{"formula": "Y5Al3C4", "sg": "C2/m", "case": "(20-3) surface", "xc": "r2SCAN meta-GGA", "surface energy γ [J m⁻²]": 1.25}
{"formula": "beta-GaO(OH)", "sg": "Pmn21", "case": "(001) surface", "xc": "r2SCAN meta-GGA", "remark": "may be polar", "surface energy γ [J m⁻²]": 0.94}
{"formula": "LiSr₃RuO₆", "sg": "R-3c", "case": "(01-12) slab", "xc": "r2SCAN meta-GGA", "remark": "may be polar", "surface energy γ [J m⁻²]": 1.49}
{"formula": "PbTe", "sg": "P6₃/mmc", "case": "(10-12) slab", "xc": "r²SCAN+rVV10", "remark": "perhaps lowered by a distortion", "surface energy γ [J m⁻²]": 0.36}
{"formula": "HfSnO₄", "sg": "Cmmm", "case": "(100) slab", "xc": "r2SCAN meta-GGA", "surface energy γ [J m⁻²]": 1.22}
{"formula": "Hg₂CdS₃", "sg": "Cc", "case": "(010) slab", "xc": "r²SCAN+rVV10", "surface energy γ [J m⁻²]": 0.42}
{"formula": "Ti₂TaGe₂", "sg": "P4/mbm", "case": "(111) slab", "xc": "r2SCAN meta-GGA", "surface energy γ [J m⁻²]": 2.07}
{"formula": "Fe₃CoGa", "sg": "R-3m", "case": "(01-18) slab", "xc": "r2SCAN meta-GGA", "surface energy γ [J m⁻²]": 2.36}
{"formula": "Sr2FeAl3O8", "sg": "P21", "case": "(010) surface", "xc": "r2SCAN meta-GGA", "surface energy γ [J m⁻²]": 1.41}
{"formula": "C₁₈S₂F₁₀", "sg": "P-1", "case": "(111) slab", "xc": "r²SCAN+D4", "surface energy γ [J m⁻²]": 0.11}
{"formula": "CaPbSe₂", "sg": "P4/mmm", "case": "(001) slab", "xc": "r²SCAN+rVV10", "surface energy γ [J m⁻²]": 0.45}
{"formula": "Cs₂TeS₄", "sg": "C2/m", "case": "(100) slab", "xc": "r²SCAN+rVV10", "surface energy γ [J m⁻²]": 0.28}
{"formula": "HgBiAs", "sg": "P3m1", "case": "(0001) slab", "xc": "r²SCAN+rVV10", "surface energy γ [J m⁻²]": 0.44}
{"formula": "MnNi₂", "sg": "I4₁/amd", "case": "(114) slab", "xc": "r2SCAN meta-GGA", "surface energy γ [J m⁻²]": 2.24}
{"formula": "Bi₄MnFe₃O₁₂", "sg": "P1", "case": "(11-1) slab", "xc": "r2SCAN meta-GGA", "surface energy γ [J m⁻²]": 0.71}
{"formula": "CdAlSbTe", "sg": "R3m", "case": "(0001) slab", "xc": "r2SCAN meta-GGA", "surface energy γ [J m⁻²]": 0.17}